DFT results

At the r2SCAN level, Gd2GeMoO8 (I-4, tetragonal) shows an E_form of -2.9 eV per atom. At the HSEsol level, Tl3InCl6 (R-3) shows a volume per atom of 31 Å³/atom. According to r²SCAN+rVV10, Li5Mn2SbP2 (I4/mmm, tetragonal) has a maximum atomic magnetic moment μ_max of 3.89 Bohr magnetons, a magnetic polarization J of 0.00 T, a magnitude of the spin polarization at the Fermi level of 0.0 % and a lowest energy among non-FM spin configurations, referenced to FM of -464 meV per magnetic atom. At the r2SCAN level, lithium scandium chloride (LiScCl3) (P-1, triclinic) shows a mass density of 2.37 g cm⁻³, a decomposition energy (negative if stable) of 63 meV per atom and a cohesion energy of 3.99 eV per atom.